Simulation summary

Compound; Space group; System; Method; Theoretical band gap in the photodiode [eV]
Sr3Ca3SnGeS8; R3m; wavelength: 580, thickness: 500, diameter: 5, bias: 0, gap: HSE06, bands: semilocal; HSE06, with r2SCAN's spin-orbit correction; 1.57